First-principles data

With r2SCAN, we obtain for MgZrNi$_2$Bi$_2$ (I$\bar{4}$2d) a mean atomic volume of 20.0 Å³/atom. Calculations on Li$_2$AgNpO$_6$ (C2/m) with r2SCAN (remark: Its Ag is formally divalent, but has no moment here. Opposed spins weren't tried, and may lie lower and have a far wider gap, so this state and its values may be false) yield an E(VB) − E(VB−1) of 0.23 eV. Calculations on La$_2$Cu$_4$GaSi$_3$ (P$\bar{4}$m2) with r2SCAN yield an imaginary part of the dielectric constant due to interband transitions at 0.5 eV of 59, an imaginary part of the dielectric constant due to interband transitions at 0.75 eV of 27, an imaginary part of the dielectric constant due to interband transitions at 1 eV of 18, an imaginary part of the dielectric constant due to interband transitions at 1.25 eV of 14, an imaginary part of the dielectric constant due to interband transitions at 1.5 eV of 15 and an imaginary part of the dielectric constant due to interband transitions at 2 eV of 17. Calculations on K$_2$NpGeSe$_4$ (P2/m) with r²SCAN+rVV10 yield an effective electron mass in the b direction of 3.9 m_e and an electron effective mass at 4° from the a axis of 35 m_e. Calculations on PbCd(BO$_3$)$_2$ (R$\bar{3}$) with r2SCAN yield a hull distance of 0.0 meV/atom, a cohesive energy (E$_{coh}$) of 5.23 eV atom⁻¹, a calculated density of 6.42 g/cm3 and a formation energy per atom including spin-orbit coupling of -1.868 eV atom⁻¹. With r2SCAN, we obtain for CuGeO$_3$ (R$\bar{3}$) a spacing between the uppermost valence band and the next one of like spin of 0.00 eV. Calculations on CrPt$_{12}$Cu$_3$ (P4/mmm) with r2SCAN yield a shear modulus μ of 81.4 GPa, an E of 220 GPa, a Poisson's coefficient ν of 0.35, a calculated density of 18.5 g/cm3, a bulk modulus of 243 GPa and an A$_U$ of 0.38. Calculations on Ti$_3$Rh$_5$ (Cmmm) with r2SCAN yield a compression modulus of 227 GPa.